Simulation summary

Sc2TaNbRu4 in P4/mmm, (1+1) SL / DFT-PBEsol / K0: 219 GPa
LaPt2AlSi in P4/nmm / MACE-MPA-0 (machine-learned potential) / K0: 106 GPa
CdHgSTe in R3m / Stillinger-Weber (force field) / K0: 48 GPa
Li2SrTaNbO7 in I4mm, (1+1) SL / MACE-MPA-0+D3(BJ) (machine-learned potential) / K0: 118 GPa
Au2AgIn in Pmm2 / PET-MAD-S 1.6 (machine-learned potential) / K0: 82 GPa
Mg3Sb2As2P2 in P-42m, (2+2) SL / PET-OMAD-S (machine-learned potential) / K0: 49 GPa
Na2TaNbO6 in R3 / SevenNet-0 (machine-learned potential) / K0: 111 GPa
Sc2TaNbO8 in P2, (1+1) SL / MACE-MPA-0 (machine-learned potential) / K0: 162 GPa
Al2AsP in R3m, 1 + 1 superlattice / DFT-PBEsol / K0: 79 GPa
In2Ga2Sb3As in Pm, (2+2) SL / MACE-MPA-0+D3(BJ) (machine-learned potential) / K0: 50 GPa
Nb2TiCN2 in Pm / PET-OMAD-S (machine-learned potential) / K0: 248 GPa
Hf2Zr2CN3 in C2/m, (2+2) SL / PET-OMAD-S (machine-learned potential) / K0: 242 GPa